Simulation summary

Within HSE06 on r2SCAN geometries, an O atom (bonded to 3 In and 1 Zn; 3.53 Å from the defect) at interstitial H (charge -1; as H on metal; nearest metals In at 1.9 Å, In at 2.2 Å, In at 2.6 Å, In at 3.2 Å and In at 3.3 Å) in In-Ga-Zn oxide (amorphous, 10:1:1 metal atomic ratio) (remark: such values missed their lab check; a learned potential made the glass; usually not the lowest form at this charge) is found to have a quadrupole coupling C_Q of ¹⁷O of -2.99 MHz.

Within transition-state theory on ωB97M-V//r2SCAN+rVV10, the reaction O-H* + HfCpCl3 → O-Hf(C5H5)Cl2* + HCl (HfCpCl3 = trichloro(cyclopentadienyl)hafnium) at a full inhibitor layer of (dimethylamino)trimethylsilane (bound by SiMe3(NMe2) + H* → SiC3H9* + C2H7N; 2.5 per nm²) on amorphous HfO₂ with 6.7 OH/nm² (1.19 nm² supercell, gas pressure 10 Pa) (remark: not checked against measurements; from a constrained structure, not a true saddle; one patch of a glass that a learned potential made; with estimated vibrations) is found to have a log10 of the rate constant of the reaction from the adsorbed state in s⁻¹ (250 °C) of -1.8.